Calculated properties

Within PET-MAD-S 1.6 (machine-learned potential), GaAl3In2N6 in P3m1, No. 156 is found to have a lowest zone-centre optic mode frequency (negative when imaginary) of 62.58 cm⁻¹.